Relaxed structures from a DFT study of these cases:
- the reaction Sc(PMe3)* + PMe3(g) → Sc(PMe3)2* at a top Sc atom (originally bonded to 6 F) on ScF3(100) at its sixfold site
- the reaction Sc(PMe3)2* + 3 F* → Sc vacancy + ScF3(PMe3)2(g) at a top Sc atom (originally bonded to 6 F) on ScF3(100) at its sixfold site
- the reaction Sc* + 3 F* → Sc vacancy + ScF3(g) at a top Sc atom (originally bonded to 6 F) on ScF3(100) at its sixfold site
- the reaction Sc* + 3 F* + 2 PMe3(g) → Sc vacancy + ScF3(PMe3)2(g) at a top Sc atom (originally bonded to 6 F) on ScF3(100) at its sixfold site
- the etch reaction ScF3(s) + 2 PMe3(g) → ScF3(PMe3)2(g) of bulk ScF3 (Pm-3m)
- a top Sc atom (originally bonded to 6 F) carrying 1 PMe3 on ScF3(100) at its sixfold site
- a top Sc atom (originally bonded to 6 F) carrying 2 PMe3 on ScF3(100) at its sixfold site

They can include metastable forms and reference structures, such as a clean host or a free molecule. Learned potentials proposed many of the starting structures, and made any amorphous part.

A slab (C6F90H18P2Sc30), relaxed in r2SCAN+rVV10 with the first 35 atoms held:
146
Lattice="12.7155 0 0 0 12.7155 0 0 0 32.5" pbc="T T F"
F 8.837 1.39 6.002
F 1.21 3.934 6.002
F 6.298 6.477 6
F 11.379 9.02 6.001
F 3.749 11.561 6.002
Sc 8.912 1.263 7.825
Sc 1.282 3.806 7.824
Sc 6.368 6.349 7.822
Sc 11.455 8.892 7.823
Sc 3.825 11.435 7.824
F 10.866 0.598 7.906
F 0.639 1.844 7.917
F 3.237 3.141 7.907
F 5.725 4.387 7.915
F 8.323 5.684 7.906
F 10.812 6.931 7.918
F 0.694 8.227 7.903
F 3.183 9.474 7.919
F 5.78 10.771 7.904
F 8.268 12.017 7.918
F 4.487 0.663 8.087
F 6.963 1.904 8.101
F 9.573 3.205 8.089
F 12.049 4.447 8.099
F 1.943 5.748 8.091
F 4.419 6.989 8.096
F 7.029 8.292 8.088
F 9.506 9.533 8.1
F 12.117 10.835 8.087
F 1.877 12.076 8.102
Sc 0.005 0.001 8.293
Sc 5.091 2.544 8.293
Sc 10.177 5.087 8.293
Sc 2.548 7.63 8.292
Sc 7.634 10.173 8.293
F 11.586 8.696 9.947
F 8.899 1.15 9.989
F 1.304 3.78 9.955
F 6.405 6.217 9.978
F 3.943 11.34 10.009
F 12.667 0.1 10.196
F 5.052 2.729 10.203
F 10.069 5.213 10.218
F 2.501 7.726 10.227
F 7.504 10.353 10.193
F 9.546 9.473 11.757
Sc 1.247 3.816 11.903
Sc 6.359 6.349 11.923
F 6.968 8.264 11.917
Sc 11.462 8.878 11.882
F 4.448 0.674 11.981
Sc 8.891 1.242 11.96
F 9.476 3.181 12.013
F 12.035 4.439 11.986
F 12.054 10.776 11.991
Sc 3.856 11.457 11.985
F 1.94 12.038 12.04
F 0.67 1.922 12.141
F 6.94 1.887 12.067
F 3.164 3.256 12.058
F 1.89 5.76 12.139
F 4.438 6.95 12.085
F 10.794 0.666 12.155
Sc 5.053 2.563 12.245
F 5.768 4.458 12.249
F 8.261 5.754 12.24
F 10.816 6.958 12.239
F 0.653 8.278 12.212
F 3.252 9.537 12.181
Sc 7.681 10.13 12.194
F 8.311 12.023 12.22
Sc 10.151 5.051 12.282
Sc 2.558 7.66 12.3
F 5.791 10.788 12.285
Sc 0.011 12.698 12.325
F 8.698 1.331 13.988
F 1.116 3.978 13.958
F 6.348 6.574 14.012
F 11.357 8.875 13.961
F 3.973 11.636 14.033
F 8.185 9.659 14.079
F 4.738 2.657 14.192
F 0.019 12.591 14.172
F 10.148 4.828 14.277
F 2.635 7.804 14.301
F 12.693 6.407 14.92
F 6.335 0.081 15.144
Sc 11.639 7.991 15.644
Sc 1.034 4.807 15.687
Sc 7.968 1.087 15.809
F 6.217 10.29 15.764
F 8.725 11.836 15.784
Sc 6.337 6.405 15.91
Sc 4.76 11.711 15.855
F 2.571 3.592 16.144
F 5.195 4.802 16.124
Sc 8.182 9.912 16.068
F 3.98 0.836 16.178
F 6.536 2.44 16.169
F 9.312 2.614 16.194
F 7.99 5.29 16.164
F 3.47 10.154 16.212
Sc 4.514 2.821 16.263
F 4.704 7.497 16.294
F 0.646 8.65 16.301
F 10.108 9.194 16.288
F 12.032 4.186 16.406
Sc 9.91 4.543 16.383
F 10.559 6.545 16.437
F 7.505 7.982 16.357
Sc 2.771 8.242 16.401
F 2.087 6.254 16.492
F 7.868 0.628 17.748
H 10.591 11.886 17.658
F 5.453 11.898 17.791
F 7.915 10.403 17.989
F 4.51 2.826 18.127
F 9.832 4.459 18.229
F 2.699 8.318 18.232
H 10.625 10.422 18.644
C 10.804 11.497 18.655
H 11.851 11.688 18.896
H 10.031 1.791 18.977
Sc 7.044 11.934 19.045
H 6.303 3.389 19.313
C 10.307 1.283 19.902
P 9.696 12.28 19.874
H 11.394 1.305 20.012
H 4.108 1.724 20.043
H 7.924 3.19 19.996
C 6.857 3.106 20.207
P 6.416 1.39 20.615
F 6.52 11.036 20.585
H 9.862 1.835 20.731
C 4.629 1.443 20.957
H 6.593 3.78 21.025
H 4.301 0.453 21.277
H 10.089 10.512 21.467
C 10.293 11.583 21.451
H 11.365 11.746 21.575
H 4.405 2.17 21.742
C 7.116 1.136 22.284
H 8.198 1.261 22.264
H 9.76 12.037 22.286
H 6.889 0.12 22.608
H 6.696 1.852 22.994
